- LiZnAsO4·H2O [Pna21, #33]: r2SCANh computed bandgap 5.04 eV
- Sr4Cd3Tl(114) slab [I4/mmm, #139]: r2SCAN γ_surf 0.56 J m-2
- Ca5Ni2As [I4/mcm, #140]: r2SCAN incompressibility 41 GPa
- 3R-CaGe2: r2SCAN density 4.29 g/cm^3, formation energy ΔE_cp relative to the most competing phases -47 meV per atom, cohesion energy 3.84 eV/atom, DOS at E_F 0.15 per eV per atom